[r2SCAN meta-GGA] Au₃AgCsRbP₂ (Cm, no. 8) (remark: doubtful): average electron effective mass = 0.24 m0